Simulation summary

Calculations on InCl3 adsorbed on Ru(0001), with a quarter layer of O in hcp hollows (2×2) (coverage 0.99 per nm², intact) with rev-vdW-DF2 (remark: partly dissociated, with a bond stretched by over 18%; at best metastable, as a reacted form is lower in r2SCAN+rVV10) yield a shortest bond from adsorbate In to surface Ru of 2.72 Å. With rev-vdW-DF2, we obtain for InCl3 adsorbed on bare RuAl(110) (coverage 1.00 per nm², reacted: split into InCl (on Ru) and 2 × Cl (on Al and Ru), 2 In-Cl bonds opened) a shortest bond from adsorbate In to surface Ru of 2.63 Å.